Computed values

- wurtzite AlN with Sc on 41.7% of the cation sites, (0001) film at 0% biaxial strain, one quasi-random Al28Sc20N48 cell, single domain: r2SCAN+rVV10 (remark: not checked against measurements) e31 piezoelectric coefficient -0.79 C m⁻², e15 piezoelectric coefficient -0.21 C m⁻², substrate-clamped piezoelectric coefficient (e$_{31}$,f) -3.18 C m⁻²
- polar orthorhombic (Pca2_1) HfO$_2$, Al on 6.25% of cation sites, Sc on 6.25% of cation sites, compensating O vacancies on 3.12% of O sites, stress-free, one quasi-random Hf28Al2Sc2O62 cell, single domain, axis 1 the long one and 3 along the polarization as counted from fluorite: LDA (remark: not checked against measurements; the polar phase is strongly distorted) e31 piezoelectric coefficient 0.34 C m⁻², e32 piezoelectric coefficient -1.11 C m⁻², e15 piezoelectric coefficient 0.07 C m⁻², e24 piezoelectric coefficient 1.23 C m⁻²
- HfO$_2$:(Ga,Ta) in the polar Pca2₁ phase, on 12.5% and 12.5% of cation sites respectively, stress-free, one quasi-random Hf24Ga4Ta4O64 cell, single domain, axis 1 the long one and 3 along the polarization as counted from fluorite: r2SCAN+rVV10 (remark: not checked against measurements) e31 piezoelectric coefficient -3.34 C m⁻², e32 piezoelectric coefficient -2.02 C m⁻², e15 piezoelectric coefficient -0.54 C m⁻², e24 piezoelectric coefficient 0.74 C m⁻²
- wurtzite-type GaN with boron substituted on 8.33% of the cation sites, (0001) film at -3% biaxial strain, one quasi-random Ga44B4N48 cell, single domain: LDA (remark: not checked against measurements) e31 piezoelectric coefficient -0.74 C m⁻², e15 piezoelectric coefficient -0.47 C m⁻², substrate-clamped piezoelectric coefficient (e$_{31}$,f) -0.81 C m⁻²